formula	case	method	remark	result
wurtzite AlN with Lu on 8.33% of the cation sites	(0001) film at -2% biaxial strain, one quasi-random Al44Lu4N48 cell, single domain	DFT-r2SCAN	not checked against measurements	C11 398 GPa; C12 164 GPa; C13 120 GPa; C33 381 GPa; C44 103 GPa
wurtzite AlN with Sc on 25% of the cation sites	stress-free, one quasi-random Al36Sc12N48 cell, single domain	DFT-PBEsol	-	C11 313 GPa; C12 146 GPa; C13 128 GPa; C33 224 GPa; C44 99 GPa
polar orthorhombic (Pca21) Hf₀.₅Zr₀.₅O₂	(111) thin film under +2% epitaxial strain, equal biaxial, one Hf₁₆Zr₁₆O₆₄ SQS supercell, single-domain, Cartesian 1 along the longest lattice vector of the polar cell, 3 along +P with fluorite as the zero of polarization	DFT (LDA)	not checked against measurements	C11 359 GPa; C22 391 GPa; C33 382 GPa; C23 124 GPa; C13 106 GPa; C12 135 GPa
magnesium- and titanium-codoped wurtzite AlN, with 16.7% and 16.7% of cation sites occupied, respectively	single-domain (0001) epitaxial film, +3% biaxial strain, alloy modeled by one Al₃₂Mg₈Ti₈N₄₈ SQS	DFT (LDA)	not checked against measurements	C11 296 GPa; C12 127 GPa; C13 129 GPa; C33 119 GPa; C44 117 GPa
wurtzite Al₀.₆₇Sc₀.₃₃N with 4.17% La on the cation sublattice	no applied stress, one SQS realization with cell contents Al₃₀Sc₁₆La₂N₄₈, uniformly poled (one domain)	DFT-r2SCAN	not checked against measurements	C11 285 GPa; C12 141 GPa; C13 124 GPa; C33 209 GPa; C44 92 GPa
Pca2₁ ZrO₂ with 6.25% Y on cation sites, compensated by vacancies on 1.56% of O sites	(111) thin film under 0% epitaxial strain, equal biaxial, one Zr₃₀Y₂O₆₃ SQS supercell, single-domain, Cartesian 1 along the longest lattice vector of the polar cell, 3 along +P with fluorite as the zero of polarization	DFT-PBEsol	not checked against measurements	C11 347 GPa; C22 364 GPa; C33 360 GPa; C23 125 GPa; C13 113 GPa; C12 144 GPa
magnesium- and tantalum-codoped wurtzite GaN, with 8.33% and 4.17% of cation sites occupied, respectively	no applied stress, one SQS realization with cell contents Ga₄₂Mg₄Ta₂N₄₈, uniformly poled (one domain)	DFT-HSE06	not checked against measurements	C11 337 GPa; C12 129 GPa; C13 100 GPa; C33 353 GPa; C44 92 GPa
wurtzite Al₀.₆₇Sc₀.₃₃N with 16.7% La on the cation sublattice	single-domain (0001) epitaxial film, -3% biaxial strain, alloy modeled by one Al₂₄Sc₁₆La₈N₄₈ SQS	DFT-PBEsol	not checked against measurements	C11 188 GPa; C12 122 GPa; C13 113 GPa; C33 215 GPa; C44 43 GPa
wurtzite Zn0.67Mg0.33O with Ga on 12.5% of the cation sites and compensating vacancies on 6.25% of the cation sites	stress-free, one quasi-random Zn23Mg16Ga6O48 cell, single domain	DFT-r2SCAN	not checked against measurements	C11 187 GPa; C12 105 GPa; C13 92 GPa; C33 143 GPa; C44 42 GPa
wurtzite AlN with 16.7% Lu on the cation sublattice	single-domain (0001) epitaxial film, +2% biaxial strain, alloy modeled by one Al₄₀Lu₈N₄₈ SQS	DFT (LDA)	not checked against measurements	C11 306 GPa; C12 127 GPa; C13 123 GPa; C33 232 GPa; C44 110 GPa
wurtzite GaN with 16.7% Gd on the cation sublattice	single-domain (0001) epitaxial film, 0% biaxial strain, alloy modeled by one Ga₄₀Gd₈N₄₈ SQS	DFT-PBEsol	not checked against measurements	C11 269 GPa; C12 125 GPa; C13 108 GPa; C33 271 GPa; C44 70 GPa
beryllium- and hafnium-codoped wurtzite GaN, with 12.5% and 12.5% of cation sites occupied, respectively	no applied stress, one SQS realization with cell contents Ga₃₆Be₆Hf₆N₄₈, uniformly poled (one domain)	DFT-HSE06	not checked against measurements	C11 324 GPa; C12 134 GPa; C13 119 GPa; C33 290 GPa; C44 92 GPa
wurtzite AlN with Mg on 8.33% of the cation sites and Si on 8.33% of the cation sites	(0001) film at +3% biaxial strain, one quasi-random Al40Mg4Si4N48 cell, single domain	DFT (LDA)	not checked against measurements	C11 328 GPa; C12 100 GPa; C13 110 GPa; C33 256 GPa; C44 122 GPa
ZrO₂ in the polar orthorhombic Pca2₁ phase with Al on 12.5% of the cation sublattice, layered by filling adjacent cation planes ⊥ b in turn, and charge-compensating vacancies on 3.12% of O sites	mechanically free, Zr₂₈Al₄O₆₂ cell, monodomain, long axis as 1, polarization as 3, sign of P taken from the fluorite reference	r²SCAN+rVV10	not checked against measurements; the polar phase is strongly distorted	C11 289 GPa; C22 395 GPa; C33 404 GPa; C23 131 GPa; C13 102 GPa; C12 114 GPa
Pca2₁ Hf₀.₅Zr₀.₅O₂ with 18.8% Eu on cation sites, compensated by vacancies on 4.69% of O sites	0 GPa, Hf₁₃Zr₁₃Eu₆O₆₁ quasirandom supercell, single configuration, single domain, 1-axis on the long axis, 3-axis on the polarization vector as defined from cubic fluorite	DFT-r2SCAN	not checked against measurements; the polar phase is strongly distorted; a more distorted form of the stress-free polar phase is lower	C11 310 GPa; C22 361 GPa; C33 356 GPa; C23 130 GPa; C13 105 GPa; C12 129 GPa
polar orthorhombic (Pca21) ZrO2 with La on 6.25% of the cation sites, Gd on 6.25% of the cation sites and compensating vacancies on 3.12% of the O sites	stress-free, one quasi-random Zr28La2Gd2O62 cell, single domain, axis 1 the long one and 3 along the polarization as counted from fluorite	DFT-HSE06	not checked against measurements; the polar phase is strongly distorted	C11 311 GPa; C22 379 GPa; C33 377 GPa; C23 132 GPa; C13 98 GPa; C12 129 GPa
Pca2₁ ZrO₂ with 6.25% In on cation sites, compensated by vacancies on 1.56% of O sites	(111) thin film under -2% epitaxial strain, equal biaxial, one Zr₃₀In₂O₆₃ SQS supercell, single-domain, Cartesian 1 along the longest lattice vector of the polar cell, 3 along +P with fluorite as the zero of polarization	DFT-PBEsol	not checked against measurements	C11 384 GPa; C22 377 GPa; C33 370 GPa; C23 135 GPa; C13 133 GPa; C12 167 GPa
Pca2₁ ZrO₂ with 3.12% Ba on cation sites, compensated by vacancies on 1.56% of O sites	(111) thin film under +3% epitaxial strain, equal biaxial, one Zr₃₁BaO₆₃ SQS supercell, single-domain, Cartesian 1 along the longest lattice vector of the polar cell, 3 along +P with fluorite as the zero of polarization	r²SCAN+rVV10	not checked against measurements	C11 218 GPa; C22 323 GPa; C33 332 GPa; C23 93 GPa; C13 48 GPa; C12 68 GPa
polar orthorhombic (space group No. 29) Hf₀.₅Zr₀.₅O₂ co-substituted with La (6.25% of cation sites) and Sc (6.25% of cation sites) plus compensating O-site vacancies (3.12% of O sites)	0 GPa, Hf₁₄Zr₁₄La₂Sc₂O₆₂ quasirandom supercell, single configuration, single domain, 1-axis on the long axis, 3-axis on the polarization vector as defined from cubic fluorite	DFT-PBEsol	not checked against measurements; the polar phase is strongly distorted	C11 305 GPa; C22 378 GPa; C33 377 GPa; C23 132 GPa; C13 111 GPa; C12 128 GPa
wurtzite AlN with 8.33% Lu on the cation sublattice	no applied stress, one SQS realization with cell contents Al₄₄Lu₄N₄₈, uniformly poled (one domain)	DFT (LDA)	not checked against measurements	C11 359 GPa; C12 146 GPa; C13 122 GPa; C33 317 GPa; C44 107 GPa
Pca2₁ ZrO₂ with 3.12% Ca on cation sites, compensated by vacancies on 1.56% of O sites	(001) thin film under +2% epitaxial strain, equal biaxial, one Zr₃₁CaO₆₃ SQS supercell, single-domain, Cartesian 1 along the longest lattice vector of the polar cell, 3 along +P with fluorite as the zero of polarization	DFT-PBEsol	not checked against measurements	C11 247 GPa; C22 336 GPa; C33 326 GPa; C23 105 GPa; C13 77 GPa; C12 78 GPa
wurtzite AlN with Ga on 12.5% of the cation sites and Lu on 12.5% of the cation sites	stress-free, one quasi-random Al36Ga6Lu6N48 cell, single domain	DFT-r2SCAN	not checked against measurements	C11 342 GPa; C12 135 GPa; C13 116 GPa; C33 313 GPa; C44 102 GPa
Pca2₁ ZrO₂ with 18.8% Er on cation sites, compensated by vacancies on 4.69% of O sites	0 GPa, Zr₂₆Er₆O₆₁ quasirandom supercell, single configuration, single domain, 1-axis on the long axis, 3-axis on the polarization vector as defined from cubic fluorite	DFT-PBEsol	not checked against measurements; the polar phase is strongly distorted; a more distorted form of the stress-free polar phase is lower	C11 296 GPa; C22 367 GPa; C33 372 GPa; C23 128 GPa; C13 101 GPa; C12 121 GPa
Pca2₁ ZrO₂ with 6.25% Gd on cation sites, compensated by vacancies on 1.56% of O sites	(001) thin film under +2% epitaxial strain, equal biaxial, one Zr₃₀Gd₂O₆₃ SQS supercell, single-domain, Cartesian 1 along the longest lattice vector of the polar cell, 3 along +P with fluorite as the zero of polarization	DFT-r2SCAN	not checked against measurements	C11 222 GPa; C22 341 GPa; C33 346 GPa; C23 110 GPa; C13 71 GPa; C12 66 GPa
ZrO₂ in the polar orthorhombic Pca2_1 structure with Y replacing 6.25% of the cations and O vacancies on 1.56% (compensating) and 3.12% (uncompensated) of the O sites	0 GPa, Zr₃₀Y₂O₆₁ quasirandom supercell, single configuration, single domain, 1-axis on the long axis, 3-axis on the polarization vector as defined from cubic fluorite	DFT (LDA)	not checked against measurements	C11 370 GPa; C22 363 GPa; C33 344 GPa; C23 126 GPa; C13 130 GPa; C12 158 GPa
wurtzite AlN with 33.3% Sc on the cation sublattice	single-domain (0001) epitaxial film, +3% biaxial strain, alloy modeled by one Al₃₂Sc₁₆N₄₈ SQS	r²SCAN+rVV10	not checked against measurements	C11 289 GPa; C12 136 GPa; C13 131 GPa; C33 139 GPa; C44 127 GPa
wurtzite AlN with Zn on 8.33% of the cation sites and Ge on 8.33% of the cation sites	stress-free, one quasi-random Al40Zn4Ge4N48 cell, single domain	DFT (LDA)	not checked against measurements	C11 380 GPa; C12 141 GPa; C13 110 GPa; C33 367 GPa; C44 107 GPa
w-Al₀.₇₅Sc₀.₂₅N with 4.17% P on the anion sublattice	no applied stress, one SQS realization with cell contents Al₃₆Sc₁₂P₂N₄₆, uniformly poled (one domain)	DFT (LDA)	not checked against measurements	C11 313 GPa; C12 151 GPa; C13 125 GPa; C33 247 GPa; C44 95 GPa
wurtzite AlN with Mg on 8.33% of the cation sites and Ta on 4.17% of the cation sites	stress-free, one quasi-random Al42Mg4Ta2N48 cell, single domain	DFT-HSE06	not checked against measurements	C11 370 GPa; C12 137 GPa; C13 114 GPa; C33 323 GPa; C44 114 GPa
wurtzite GaN with 8.33% Gd on the cation sublattice	no applied stress, one SQS realization with cell contents Ga₄₄Gd₄N₄₈, uniformly poled (one domain)	DFT (LDA)	not checked against measurements	C11 321 GPa; C12 137 GPa; C13 112 GPa; C33 338 GPa; C44 84 GPa
Pca2₁ ZrO₂ with 3.12% Sr on cation sites, compensated by vacancies on 1.56% of O sites	(001) thin film under -2% epitaxial strain, equal biaxial, one Zr₃₁SrO₆₃ SQS supercell, single-domain, Cartesian 1 along the longest lattice vector of the polar cell, 3 along +P with fluorite as the zero of polarization	DFT (LDA)	not checked against measurements	C11 430 GPa; C22 366 GPa; C33 389 GPa; C23 140 GPa; C13 148 GPa; C12 200 GPa
wurtzite Al0.67Sc0.33N with Zn on 4.17% of the cation sites and Hf on 4.17% of the cation sites	stress-free, one quasi-random Al28Sc16Hf2Zn2N48 cell, single domain	DFT-r2SCAN	not checked against measurements	C11 297 GPa; C12 147 GPa; C13 132 GPa; C33 197 GPa; C44 97 GPa